compound, symmetry, system, theory, result
TcOs2Al3Ge2, P4/mmm, -, r2SCAN, modulus of rigidity (G) 143 GPa; tensile modulus 350 GPa
BiSnTe, "P-3m1, #164", -, r2SCAN+rVV10, magnetic moment 0.00 Bohr magnetons per atom
MgGe4S2, P-3m1, -, HSE06+D3, calculated band gap 1.16 eV
Ga2GeTe, "I-42d, #122", -, Boltzmann equation in r2SCAN+rVV10, "proportion of κ_L due to wave-like phonon tunnelling at 300 K (Boltzmann equation, r2SCAN) 1.45 %; κ_L,max/κ_L,min at 300 K (r2SCAN, BTE) 1.16; worst-direction phonon thermal conductivity k_ph at 300 K (Boltzmann transport, r2SCAN) 9.56 W/(m K); average phonon broadening relative to mode frequency at 300 K from the BTE with the r2SCAN functional 0.90 %; direction-averaged lattice thermal conductivity κ_L at 300 K from dispersion-corrected r2SCAN 10.6 W/(m K)"
ScTi4N5, "I4/m, #87", spin-orbit: if heavy, r2SCAN, "logarithmic moment ω_log of the Eliashberg spectral function at the r2SCAN level, after any spin-orbit correction 34.3 meV; r2SCAN London penetration depth λ_L in the clean limit, including any SOC correction 41 nm; coherence length ξ of the defect-free superconductor from r2SCAN, with any correction for spin-orbit interaction 49 nm; relative width of the superconducting gap distribution on the Fermi surface in r2SCAN, with any spin-orbit coupling correction 39 %; r2SCAN λ⟨ω²⟩ with spin-orbit correction where applied 1260 meV²"
MgHgSn2P4, I-4, "temperature: 300, mass of: Hg, mass: 24.3", "Boltzmann equation in r2SCAN+rVV10, with Hg's mass set to 24.3", "orientation-averaged phonon thermal conductivity at 300 K from the Boltzmann transport equation using r²SCAN and a modified mass for one element 11.17 W/(m K); lattice thermal conductivity along the most conductive direction at 300 K (BTE, r2SCAN, atomic mass of one element changed) 11.33 W/(m K); κ_lat along the lowest-conductivity axis (T = 300 K, BTE, r²SCAN, mass of one atomic species changed) 11.10 W/(m K); lattice thermal conductivity anisotropy κ_max/κ_min at 300 K with one element's mass changed (BTE, r2SCAN) 1.02; isotopically pure average lattice thermal conductivity at 300 K (r2SCAN, BTE, one element's mass changed) 11.55 W/(m K); mean relative phonon linewidth at 300 K (BTE, r2SCAN, one element's mass changed) 1.51 %"
triclinic zinc molybdate(011) surface, -, -, r2SCAN, γ_surf 0.40 J/m2
ScW2C3, "P63/mcm, #193", -, r2SCAN, mean atomic volume 10.7 A^3/atom
Zn3InNS3, R3m, -, "HSE06 with spin-orbit coupling where it matters, at 300 K", HSE06 electron DOS mass 0.18 m_0
Be2Mn2Al3Rh5Se16, "P2/m, #10", -, HSE06, calculated band gap 1.33 eV
Mg4P6N12Te, "P63mc, #186", -, first-order quasi-harmonic phonons in HSE06 (with r2SCAN's k-mesh correction), lowest eigenvalue of the HSE06 thermal expansion tensor α_ij at T = 300 K 0.5 ppm/K; largest absolute linear thermal expansion coefficient at 300 K (HSE06) 2 ppm/K
GaSO3Cl2F, "P1, #1", -, HSE06, calculated band gap 6.12 eV
TiAl7, P4/mmm, -, linear response in PBEsol, electron-phonon coupling constant λ 0.64
Ta3Mo4Re2Fe(102) surface, "P4/mmm, #123", -, r2SCAN, γ_surf 3.40 J/m2
V2Mn5Co2Ga3, "I4mm, #107", -, r2SCAN, magnetic moment 0.30 Bohr magnetons per atom
BaPt3(10-17) surface, "R-3m, #166", -, r2SCAN, electron work function 2.47 eV
Fe2TaGa, Fm-3m, -, r2SCAN, crystallographic density D_x 11.30 g cm⁻³; cohesive energy of the solid 5.18 eV per atom; total density of states (TDOS) at E_F 0.399 per eV per atom
Cs5RbIn2Bi2As2, "C2/m, #12", -, r2SCAN+rVV10, decomposition energy ΔE_d (compound minus competing phases) 25 meV per atom
Sn5S6, "C2/m, #12", -, "r2SCAN+rVV10, with independent particles", "thin-film extinction coefficient (k) at λ = 193 nm 2.00; film refractive index at 193 nm 1.21; layer thickness d (OD = 3, λ = 193 nm) 55 nm"
Fe4B6O13, "Cm, #8", -, r2SCAN+U, mean atomic volume 11.5 A^3/atom
TlCu3S2, "P21/c, #14", -, perturbation theory (r2SCAN), electronic contribution to the dielectric constant as entered in AMSET 11.4
SiSF8, "R3, #146", -, HSE06, calculated min. direct gap 7.12 eV
K3VO4 (tripotassium vanadate), "Pnma, #62", temperature: 300, "Boltzmann equation in PET-MAD, on a structure that the potential relaxed and DFT didn't", "mean relative phonon linewidth at 300 K (BTE, machine-learning potential) 12.98 %"
BeAl2S4, "Fd-3m, #227", "temperature: 300, grain: 20", "Boltzmann equation in PET-MAD, on a structure that the potential relaxed and DFT didn't", "relative coherence contribution to the lattice thermal conductivity at 300 K (BTE, machine-learned potential) 4.03 %; four-phonon scattering fraction for heat-carrying phonons at 300 K (BTE, MLIP) 3.6 %; phonon MFP at 50% of cumulative κ_L at 300 K from the Boltzmann transport equation with an MLIP 46.8 nm; κ_L along a at 300 K (MLIP, BTE) 12.91 W/(m K); κ_L along b at 300 K (BTE, MLIP) 12.91 W/(m K); κ_ph ∥ c (300 K, BTE, ML potential) 12.91 W/(m K)"